DFT results

HSEsol run on K2NaRhCl6 (P-3m1) finished: atomic volume = 27.3 Å^3/atom
r²SCAN+U run on La₂Mn₃O₆ (P1̄, #2) finished: atomic volume = 16.0 Å^3/atom
r²SCAN+rVV10 run on ordered BiIn₀.₅Ga₀.₅O₃ (Pm, #6) finished: atomic volume = 14.3 Å^3/atom
r²SCAN+U run on VWO₂Cl₄ (C2/c, #15) finished: atomic volume = 23.0 Å^3/atom
DFT-r2SCAN run on ZrMnP (Pnma, #62) finished: atomic volume = 14.8 Å^3/atom
r²SCAN+rVV10 run on Cs₂SiN₂ (C2/m, #12) finished: atomic volume = 22.7 Å^3/atom
DFT-r2SCAN run on EuZr(BO₃)₂ (R3̄, #148) finished: atomic volume = 12.2 Å^3/atom
DFT-r2SCAN run on Th₂Co₂AlC (Immm, #71) finished: atomic volume = 18.3 Å^3/atom